Calculated properties

crystal, system, theory, remark, dissociation energy D_0 [eV]
loss of neutral NiPr2 from TeCl(NiPr2)⁻ to form TeCl⁻ in the gas phase, -, ωB97M-V//ωB97X-D3(BJ), not checked against measurements, 1.14
the gas-phase dissociation AlMe2(NMe2)⁺ → AlMe2 + NMe2⁺ (rearranged), -, ωB97M-V//ωB97X-D3(BJ), not checked against measurements, 2.20
gas-phase dissociation TiCl3(dmae)⁻ → TiCl2(dmae)⁻ + Cl, dmae: 2-dimethylaminoethoxo, ωB97M-V//ωB97X-D3(BJ), not checked against measurements; far from the other functionals, 4.79
gas-phase dissociation of the loosely bound Fe(CO)4(N2)⁻ complex into Fe(CO)3(N2)⁻ and CO, -, ωB97M-V//ωB97X-D3(BJ), not checked against measurements; the double hybrid and the other functionals disagree, 1.20
gas-phase dissociation WCl5(OSiMe3)⁺ → WCl5 + OSiMe3⁺ (rearranged), -, ωB97M-V//ωB97X-D3(BJ), not checked against measurements; the ion is at best metastable, -0.12
gas-phase dissociation SbCl2(OiPr)⁺ → SbCl(OiPr) + Cl⁺, -, ωB97M-V//ωB97X-D3(BJ), not checked against measurements; the ion is at best metastable, 7.03
the gas-phase dissociation CrCp(OH)⁺ → Cr(OH) + Cp⁺, -, ωB97M-V//ωB97X-D3(BJ), "not checked against measurements; unsure, as CCSD(T) disagrees", 5.06
gas-phase dissociation InMe3(C2H4)⁻ → InMe2(C2H4)⁻ (as loosely held pieces) + CH3, -, ωB97M-V//ωB97X-D3(BJ), not checked against measurements, 2.02